Simulation summary

According to CAM-B3LYP, BiCsF6Rb2 (R3) has an elastic constant C33 of 23.50 GPa, an elastic constant C44 of 10.78 GPa, a Poisson's ratio (Hill average) of 0.324, a longitudinal speed of sound in a polycrystal of 2.838 km/s, a transverse speed of sound in a polycrystal of 1.448 km/s and an elastic Debye temperature of 168.8 K. At the SevenNet-0 (machine-learned potential) level, AgCdFSe (P4/nmm) shows a volume of 18.3 Å³/atom. According to HLE17, Cl6K2PbSn (R3) has a mean electron effective mass of 0.93 m_e. According to WC, HfAgZn2 (F-43m) has a density of states within about 0.2 eV of the Fermi level of 0.360 states/eV per atom and a mean Fermi velocity of 6.746 10⁵ m/s. According to SevenNet-l3i5 (machine-learned potential), L21 AlCo2Fe (-3.6% uniaxial strain parallel to [001]) (remark: without LO-TO splitting) has a highest zone-center phonon frequency of 284 cm-1. According to PET-OMat-S (machine-learned potential), Sr2MgAu (R3m) has a formation energy of -0.41 eV/atom. According to DFT-PBEsol, TiCu2Al3 (Pm) has a bulk modulus of 121 GPa. At the BEEF-vdW level, TiCoSi (P4/nmm) (at 15 GPa) (remark: without LO-TO splitting) shows a highest zone-center phonon frequency of 464 cm-1. According to optB88-vdW, Cl2F2La2Se (R-3m) (-1.2% uniaxial strain parallel to [1-100]) has a theoretical band gap of 2.56 eV. At the WC level, Fe2InRe (Fm-3m) (in the unit cell of MnFe2In) shows a density of states within about 0.2 eV of the Fermi level of 1.010 states/eV per atom, a mean Fermi velocity of 2.122 10⁵ m/s, a spin polarisation near the Fermi level of 56.79 % and a largest spin moment on one atom of 0.956 μB. According to PBEsol+D3(BJ), ordered Mg0.25Hg0.75S0.5Te0.5 (R3m) ((0001)-plane biaxial strain: -2%) has an energy relative to the unstrained cell of 5.952 meV/atom and a mean in-plane stress, positive in tension of -1.631 GPa. At the DFT-PBEsol level, AsTi (P63/mmc) (+4.5% uniaxial strain parallel to [11-20]) shows a volume of 17.1 Å³/atom. According to SevenNet-l3i5 (machine-learned potential), AlGaHgS3Se (P1) has a lowest optical phonon at the zone centre (negative if imaginary) of 49.26 cm⁻¹. According to r2SCAN+D3(BJ), NbSnS2Se2 (P-3m1) (remark: without LO-TO splitting) has a highest zone-center phonon frequency of 367 cm-1. At the DFT-PBEsol level, AgMg2Pt (Cmmm) (remark: doubtful: it relaxed to a cell whose proportions differ from the given one's by over 8%) shows a formation energy of -0.52 eV/atom. According to DFT-PBEsol, MoPt4Ta (Pmmm) has a bulk modulus of 295 GPa. According to HISS+SOC, Ca6HfS6Se2 (Fm-3m) has a lowest optical phonon at the zone centre (negative if imaginary) of 87.93 cm⁻¹. At the GFN1-xTB (tight binding) level, Ge6PbSi (I-4) shows a density of states within about 0.2 eV of the Fermi level of 0.040 states/eV per atom. At the DFT-PBEsol level, Ge2MgPtSr (I-4m2) ((001)-plane biaxial strain: +0.75%) shows a lowest optical phonon at the zone centre (negative if imaginary) of 70.80 cm⁻¹. According to DFT-r2SCAN, GeInPt5 (P4/mmm) has a formation energy of -0.45 eV/atom. According to DFT-HSE06, BaNiPF (P4/nmm) (+1.6% biaxial strain in the (001) plane) has a theoretical band gap of 0.00 eV. At the rVV10 level, ZrMo3Se2Te6 (P3m1) shows a bulk modulus of 38 GPa. According to rSCAN, AlTaTiW (P4mm) has a volume of 16.4 Å³/atom. At the DFT (LDA) level, BaCaIr2Ge6 (Amm2) shows a volume of 19.6 Å³/atom. At the DFT-HSE06 level, FeNiPt2 (P4/mmm) (-2.25% uniaxial strain parallel to [001]) shows a density of states within about 0.2 eV of the Fermi level of 0.258 states/eV per atom, a spin polarisation near the Fermi level of -42.90 %, a largest spin moment on one atom of 3.747 μB, an energy relative to the unstrained cell of 4.629 meV/atom and a uniaxial stress, positive in tension of -4.708 GPa. At the DFT-PBEsol level, ordered In0.8Al0.2P0.8As0.2 (I-4m2) (remark: without LO-TO splitting) shows a highest zone-center phonon frequency of 400 cm-1. At the AM05 level, MoNi4 (I4/m) (-3% biaxial strain in the (001) plane) shows a density of states within about 0.2 eV of the Fermi level of 1.104 states/eV per atom. According to PET-MAD-S 1.6 (machine-learned potential), hexagonal PZr has a formation energy of -1.57 eV/atom. At the PET-MAD-S 1.6 (machine-learned potential) level, At3Ba4ClH4 (I4mm) shows a bulk modulus of 18 GPa. At the DD-RSH-CAM level, MoSnO4 (P213) (+1.5% biaxial strain in the (001) plane) shows a theoretical band gap of 4.90 eV. According to rVV10, ClLaSe (Pmmn) has a hole mass (harmonic mean over directions) of 0.686 m_e. At the DFT-PBEsol level, delta-AuSn (+1% uniaxial strain parallel to [0001]) (remark: without LO-TO splitting) shows a highest zone-center phonon frequency of 154 cm-1.